crystal  symmetry  theory  cell length a [Å]  cell parameter along the c axis [Å]  mass density [g/cm3]  mean nearest-neighbour distance [Å]  observed
InBa₂SbO₆  P4/mmm, no. 123  PBEsol  4.134  8.396  7.026  2.185  InBa2SbO6 (tetragonal): density = 7.33 g/cm³